Calculated properties

Within TPSS, trigonal CdHgSSe (P3m1) (-1.6% isotropic strain within the (0001) plane) is found to have an atomic volume of 27.9 Å³ per atom.